{"compound": "Mo(110) (one adatom)", "system": "reaction Mo(HCOO)* + HCOOH(g) → Mo(HCOO)2* + 0.5 H2(g) at the added Mo atom (originally bonded to 4 Mo), cell area 1.75 nm²", "method": "r²SCAN+rVV10", "remark": "not checked against measurements; a state may be metastable", "reaction energy ΔE for taking up the ligand [eV]": -2.58}
{"compound": "Heusler Cu2ZrAl", "space_group": "Fm-3m", "method": "RPBE + Boltzmann transport with electron-phonon scattering", "remark": "the same calculation in r2SCAN missed its lab check", "electron-phonon resistivity ρe-ph at T = 295 K [μΩ-cm]": 17.7, "electron mean free path at 295 K, ρλ/ρph [nm]": 7.15}